First-principles data

monoclinic zirconium(IV) oxide (P21/c, no. 14), Ge–C complex (Ge_Zr–C_O), charge +1, spin 1/2, on the O site with 4 Zr at a mean 2.21 Å, about C1 symmetry, nucleus: Zr with 7 O at 2.01 to 2.43 Å, 3.39 Å from the atom with the most spin by r²SCAN on HSE06 geometries (remark: this charge is never the stable one; the isotropic part lacks core polarization; in a test radical the isotropic part was over 25% off the all-electron value) → anisotropic component (A∥ − A_iso)/2 of the ⁹¹Zr hyperfine tensor -1.73 MHz